## rhombohedral Zr5Si2C3 [R-3m], keeping the Zr5Ga2C3 lattice
optB86b-vdW results
remark: doubtful
N(E) within ~0.2 eV of E_F: 0.310 states/eV per atom

## HfTiVS6 [P3m1], on the lattice of HfTiVSe6
DFT-LDA results
N(E) within ~0.2 eV of E_F: 0.339 states/eV per atom
spin polarisation in the vicinity of the Fermi level: 83.91 %
largest local magnetic moment (spin contribution): 1.077 Bohr magnetons